Calculations on HfMoZr4N6 (Pm, monoclinic) (+2.4% uniaxial strain parallel to [001]) with PBEsol+DMFT yield a long-time d-shell moment in the paramagnet (maximum over sites) of 0.196 Bohr magnetons, a maximum instantaneous local moment of a d shell of 1.639 Bohr magnetons and a quasiparticle mass renormalization of 1.085.
With PBEsol+DMFT, we obtain for TiCr2S6 (C2/m) (+1.5% uniaxial strain along [010], other dimensions held) a long-time d-shell moment in the paramagnet (maximum over sites) of 2.562 Bohr magnetons and a maximum instantaneous local moment of a d shell of 2.953 Bohr magnetons.